formula	system	method	remark	result
amorphous HfO2	reaction Hf-O + CH3OH → Hf-OCH3 + H-O of one molecule with one Hf-O bond, at one 2.4 Å bond picked for a low transition state, with the attacked Hf bonded to 6 O, and the leaving O to 4 Hf at angles of 88°, 122° and 132° to the bond	r2SCAN on r2SCAN+rVV10 geometries	the same calculation in r2SCAN+rVV10 missed its lab check on reaction energies; a learned potential made the glass; other bonds change too; the search is unsure in glasses with a metal; the attacked bond doesn't fully break	overall reaction energy from the free gas molecule and guest-free glass to the product (negative if downhill) 1.07 eV
As dangling bond (back-bonded to two Ga and one In) with added F near the Al₂O₃/In₀.₅Ga₀.₅As(110) interface	1.0 Å inside In₀.₅Ga₀.₅As from its lower (110) interface with Al₂O₃ (interface 2)	r²SCAN	one site in one model; the site was built around H, so may be tight; a lower structure may be missing; the passivant doesn't stay bonded at the defect; the defect moves or rebonds away from this site; its depth differs with its charge; not checked against measurements	binding energy with respect to atomic F (positive = exothermic binding), q = -1 → -1 3.35 eV; energy cost of removing the bound F as a free atom with the Fermi energy at the valence band edge Ev of In₀.₅Ga₀.₅As 3.35 eV